amorphous InGaZnO4 generated with a cooling rate of 270 K/ps, In atom (bonded to 5 O at 2.07 to 2.30 Å), no defects, quench #5 by HSE06 on r2SCAN geometries (remark: such values missed their lab check, which had only other elements; a learned potential made the glass) -> indium-115 quadrupolar coupling C_Q 194 MHz